{"compound": "AgTlVF6", "space_group": "F-43m, No. 216", "method": "PET-OMat-S (machine-learned potential)", "volume [Å³/atom]": 18.3}
{"compound": "Ca2IrO4", "space_group": "I4/mmm, No. 139", "system": "at the lattice parameters of Sr2IrO4", "method": "OFR2", "density of states within about 0.2 eV of the Fermi level [states/eV per atom]": 0.562}